{"formula": "cubic GaP", "case": "P self-interstitial (P_i), charge -1, C2 symmetry, local vibrational mode: the 2nd highest of 4 found about its light atoms", "xc": "DFT (r2SCAN)", "angular deviation from ⟨110⟩ of the motion of the phosphorus atom in the defect [degrees]": 9}